Simulation summary

## hexagonal MgSeSnTe [P-6m2]
r2SCAN+D3(BJ) results
remark: doubtful
volume: 35 Å³ per atom